Calculated properties

Task: estimate the r2SCAN+rVV10 result for monoclinic (P21/c) HfO2 where Nb occupies 12.5% of the cation sites and N occupies 6.25% of the anion sites (cell and ions relaxed to zero stress, single Hf28Nb4O60N4 SQS cell).
Answer: average Bader charge of Nb 2.76 e, average Bader charge of Hf 2.71 e, average Bader charge of O -1.34 e and average Bader charge of N -1.59 e

Q: What does r2SCAN+rVV10 give for (Nb, N)-codoped Pbcn HfO2 with 6.25% of the cations replaced by Nb and 3.12% of the anions by N (cell and ions relaxed to zero stress, single Hf30Nb2O62N2 SQS cell)?
A: The average Bader charge of Nb is 2.75 e, the average Bader charge of Hf is 2.74 e, the average Bader charge of O is -1.36 e and the average Bader charge of N is -1.54 e.

Q: What does r2SCAN+rVV10 give for Nb,N-codoped t-ZrO2 (P42/nmc) with 3.12% Nb on the cation sublattice and 1.56% N on the anion sublattice (cell and ions relaxed to zero stress, single Zr31NbO63N SQS cell)?
A: The average Bader charge of Nb is 2.72 e, the average Bader charge of Zr is 2.70 e, the average Bader charge of O is -1.34 e and the average Bader charge of N is -1.55 e.